Computed values

Ca3Ni3PdO8 (space group #166) by r2SCAN+U → avg. Bader vol. (Ca) 11.0 Å3, avg. Bader vol. (Ni) 9.5 Å3, avg. Bader vol. (Pd) 11.0 Å3, avg. Bader vol. (O) 12.8 Å3
Mg6PdBi2 (space group #189) by DFT (r2SCAN) → shortest Mg–Pd bond length 2.71 Å, shortest Mg–Bi bond length 3.01 Å
Hf2Mn3Si (space group #194) by DFT (r2SCAN) → magnitude of the spin contribution to the hafnium magnetic moment in the presence of SOC 0.29 Bohr magnetons, total spin magnetization with SOC 1.46 μB per formula unit
Ni2Te3 (space group R-3m) by r2SCAN+rVV10 → ε1 at 633 nm -10, imaginary part of the dielectric function at 633 nm 17
HfTi4Os (space group C2/m) by DFT (r2SCAN) → mean Bader charge on hafnium atoms 0.61 e, mean Bader charge on titanium atoms 0.62 e, mean Bader charge on osmium atoms -3.09 e
Li4Be3(PO4)3Cl (space group P-43n) by DFT (r2SCAN) → n(P 3p) per atom summed over filled states 1.1, normalized first moment of the occupied P 3p projected density of states about the VBM -4.92 eV, n(O 2p) per atom summed over filled states 5.1, normalized first moment of the occupied O 2p projected density of states about the VBM -2.51 eV, n(Cl 3p) per atom summed over filled states 5.7, normalized first moment of the occupied Cl 3p projected density of states about the VBM -0.37 eV
LaAlUO6 (space group #163) by DFT (r2SCAN) → in-plane (ab) electron effective mass 42 m₀, conduction-band effective mass along c 35 m₀
BaCa2Ga (space group Cmcm) by DFT (r2SCAN) → total magnetic moment per atom 0.2 μ_B/atom
Rb2OsOCl5 (space group #107) by r2SCAN+rVV10 → shortest Os–O bond length 1.72 Å, shortest Os–Cl bond length 2.36 Å, shortest Rb–Cl bond length 3.41 Å
AgCuZnSiTe4 (space group #82) by r2SCAN+rVV10 → energy separation ΔE to the next valence band 0.00 eV
CaAl2Br8 (space group #12) by r2SCAN+rVV10 → Al NQCC (absolute value) 4.79 MHz, highest Al NQR frequency 1.42 MHz
Rb4LiCd3F12 (space group #229) by DFT (r2SCAN) → interband ε2 at 0.5 eV 1.0, interband ε2 at 0.75 eV 0.70, interband ε2 at 1 eV 1.7, interband ε2 at 1.25 eV 0.76, interband ε2 at 1.5 eV 0.46, interband ε2 at 2 eV 0.51